Calculated properties

Task: estimate the HSE06 result for FeSi2 in P4/mmm (-2.4% biaxial strain in the (001) plane, other dimensions held).
Answer: calculated band gap 0.00 eV
Experimentally, unstrained FeSi2 (β, Cmce) has a band gap of 0.87 eV (pseudo-direct, approximate).

Q: What does LDA give for CrTi$_{5}$ in No. 123?
A: The calculated band gap is 0.00 eV.

Task: estimate the evGW0@r²SCAN result for O$_{2}$Si in No. 5 (-1.6% isotropic strain within the (010) plane).
Answer: calculated band gap 9.27 eV
Measurements on unstrained O2Si (phase not stated) find a band gap of 9.0 eV (indirect).

Task: estimate the GW (G0W0@r²SCAN) result for ZnHfN2 in P3m1 (+3% uniaxial strain along [0001]).
Answer: calculated band gap 3.12 eV

Q: What does DD-RSH-CAM give for BiCa$_{3}$H$_{3}$Sb$_{2}$Zn$_{3}$ in No. 146?
A: The calculated band gap is 1.48 eV.

Q: What does PBEsol give for O$_{7}$Sb$_{2}$Zn$_{2}$ in No. 12?
A: The calculated band gap is 1.51 eV.

Task: estimate the PBEsol result for B3PAsSb in Cm.
Answer: calculated band gap 0.56 eV

Task: estimate the r²SCAN0 result for Ba$_{3}$In$_{4}$O$_{9}$ in No. 146.
Answer: calculated band gap 4.22 eV

Q: What does PBEsol give for Ag$_{4}$CaZn$_{2}$ in No. 139?
A: The calculated band gap is 0.00 eV.

Task: estimate the r²SCAN+rVV10 result for NbPt$_{2}$SSe$_{5}$ in No. 156.
Answer: calculated band gap 0.00 eV

Q: What does AM05+SOC give for AuNiRu$_{4}$ in No. 123?
A: The calculated band gap is 0.00 eV.

Q: What does r²SCAN+D3(BJ)-ATM give for ramsdellite O$_{2}$Ti (at the lattice parameters of ZrO$_{2}$)?
A: The calculated band gap is 3.06 eV.
Experimentally, unstrained O2Ti (phase not stated) has a band gap of 3.05 eV (above 800 K).

Task: estimate the mBEEF result for wurtzite MgTe in P63mc.
Answer: calculated band gap 3.44 eV
In experiments on MgTe (P63mc), the band gap is 3.49 eV (β, wurtzite, direct).

Q: What does GW (G0W0@r²SCAN) give for Mg2Ge4Te2SSe3 in Cm?
A: The calculated band gap is 0.58 eV.

Q: What does r2SCAN give for AlBa$_{2}$Ge$_{4}$Ni$_{3}$ in No. 21?
A: The calculated band gap is 0.00 eV.

Task: estimate the BEEF-vdW result for A15 Mo.
Answer: calculated band gap 0.00 eV
In the lab, Mo (Im-3m) shows a band gap of 0 eV (a metal, no gap).

Task: estimate the r²SCAN+rVV10 result for CdI2-type HfS$_{2}$ (external pressure of 4.5 GPa).
Answer: calculated band gap 0.88 eV
As measured, HfS2 (P-3m1) at ambient pressure has a band gap of 1.96 eV (indirect).

Q: What does HSE06 give for ZrTiTa2Ge2 in I4mm?
A: The calculated band gap is 0.00 eV.

Q: What does MN12-SX give for CdSe$_{3}$TeZn$_{3}$ in No. 8 (uniaxial strain ∥ [001]: +3%, transverse dimensions constant)?
A: The calculated band gap is 1.11 eV.

Task: estimate the SCAN result for La$_{3}$RuSb in No. 221.
Answer: calculated band gap 0.00 eV

Q: What does PBEsol give for Ga$_{4}$Se$_{7}$Sr in No. 15?
A: The calculated band gap is 0.83 eV.

Task: estimate the HSE06 result for Ga$_{2}$NSb in No. 8.
Answer: calculated band gap 0.00 eV

Q: What does WC give for antifluorite Mg2Ge in Fm-3m (remark: doubtful: the gap is so narrow that the bands may be crossed or inverted)?
A: The calculated band gap is 0.08 eV.
When Mg2Ge (Fm-3m) is measured, the band gap is 0.54 eV (antifluorite, 298 K).

Task: estimate the HSE06 result for CsKBrI in R3m (+1% uniaxial strain along [0001]).
Answer: calculated band gap 4.75 eV